the aqueous cleavage of the Si-Si bond of Si(OH)3-SiH2OH (a cluster model of silicon) by HF2⁻ (3 further explicit waters, etchant at 1 mol/L, associative path) was studied in r2SCAN-D4/SMD//B3LYP-D4 (remark: this method missed its lab check), where its Gibbs free energy barrier at 25 °C (largest rise from the reactants or any preceding minimum) equals 68.6 kJ/mol and its log10 of the reaction rate per bond in 1/s from the Eyring equation at 25 °C with 1 M etchant equals 0.8. Within LDA, Na and Ga co-doped wurtzite ZnO (8.33% and 8.33% of cation sites, respectively) (unstressed, disorder represented by a single Zn40Na4Ga4O48 quasirandom cell) (remark: not checked against measurements) is found to have a thickness-extensional coupling factor squared, k_t² of 9.5 %. Within r2SCAN with semicore states, an O atom (bonded to 3 Ga at 1.82 to 1.89 Å) in amorphous In-Ga oxide (In:Ga = 1:5) (defect-free, quenched sample 1) (remark: such values missed their lab check; a learned potential made the glass) is found to have a ¹⁷O NMR quadrupolar coupling parameter C_Q of 5.30 MHz. Within harmonic transition-state theory on optB88-vdW//rev-vdW-DF2, the elementary step POF3* + * → PF3* + O* on Ru(0001) (remark: the same calculation in rev-vdW-DF2 missed its lab check on barriers) is found to have a log10(k1/s⁻¹), forward step, T = 200 °C of 12.7, a log10(k1/s⁻¹), forward step, T = 300 °C of 12.7, a log10(k1/s⁻¹), forward step, T = 400 °C of 12.7, a log10 kb (s⁻¹ per site, unit coverages) at 300 °C of 2.5 and a log10 of the reactive sticking coefficient at 300 °C of 0.0. Within rev-vdW-DF2//r2SCAN+rVV10, the reaction Sn* + 4 F* + Al(CH3)3(g) → Sn vacancy + SnF3(CH3)(g) + AlF(CH3)2(g) at a top Sn atom (originally bonded to 5 O and 1 F) on fluorine-terminated rutile SnO2(110) at 9.3 F nm⁻² (in-plane supercell area: 1.29 nm2) (remark: r2SCAN+rVV10 missed its lab check on which materials etch; sensitive to the slab's thickness) is found to have an overall energy of reaction per atom etched of 2.80 eV. Within r2SCAN+rVV10, the 180° DW on (11-20) in wurtzite-type Al0.667Y0.333N (armchair inversion domain wall, one random 240-site supercell) (remark: not checked against measurements) is found to have a domain wall energy per unit area of 210 mJ/m² and a mean energy barrier for one-step propagation of a planar domain wall of 171 mJ/m². tetragonal (P42/nmc) ZrO2 with Si on 6.25% of the cation sites, the dopants occupying adjacent cation planes in turn, normal to the c axis of the polar phase (Zr30Si2O64 periodic cell, no epitaxial constraint, relaxed lattice) was studied in r2SCAN+rVV10 (remark: not checked against measurements), where its theoretical band gap (counting any defect levels) equals 4.7 eV. One HF molecule in hydrogenated amorphous silicon carbonitride (SiCN:H) with 39% H (modelled as Si36N22C28H54) (at one cell's lowest site, centred 2.25 Å from the nearest atom of the undisturbed glass, closest contact H to N 1.53 Å) was studied in r2SCAN+rVV10 (remark: not checked against measurements; the glass is a bond-switching model; for the intact gas, which may also react with the glass), where its incorporation energy relative to the isolated gas species (negative if bound) equals -0.82 eV and its E_sol(with ZPE) − E_sol(without ZPE) equals 0.06 eV. Within HSE06, Fe on Zr's site in monoclinic ZrO2 in P21/c (charge 0, spin 2, about C1 symmetry, nucleus: O with 3 Zr at 2.10 to 2.20 Å and 1 Fe at 2.31 Å, 2.31 Å from the atom with the most spin) (remark: the ground state is unsure) is found to have a p-projected spin magnetization within the atom's PAW sphere of 0.044 electrons. Within PBEsol on HSE06 geometries, the C interstitial (C(i)) in 2H-AlN (charge 0, spin 1, about Cs symmetry, nucleus: Al with 4 N at 1.81 to 1.87 Å, 2.81 Å from the atom with the most spin) (remark: the ground state is unsure) is found to have a ²⁷Al nuclear quadrupole coupling constant (NQCC) of 6.11 MHz and a net spin within the atom's Voronoi cell of 0.046 electrons. the Mg + Se system (two neutral atoms in free space) (lowest-energy state found, separate α and β spatial orbitals) was studied in scalar-relativistic r2SCAN, where its ⟨S²⟩(R = 1.1 Å) equals 0.00, its ⟨S²⟩(R = 1.2 Å) equals 0.00, its ⟨S²⟩(R = 1.3 Å) equals 0.00, its ⟨S²⟩(R = 1.4 Å) equals 0.00, its ⟨S²⟩(R = 1.5 Å) equals 0.00 and its ⟨S²⟩(R = 1.6 Å) equals 0.00. a 3-layer stack of MoSi2N4 in AbBcBbA CaAbAaC AbBcBbA stacking (sites lettered from the bottom, anions in capitals) was studied in r2SCAN+rVV10 (remark: not checked against measurements), where its interlayer binding energy per unit area per interface equals 26.75 meV/Å^2, its potential step (top vacuum minus bottom vacuum) equals 0.0 mV and its out-of-plane dipole moment per unit area P_2D (positive upward) equals 0.000 pC/m.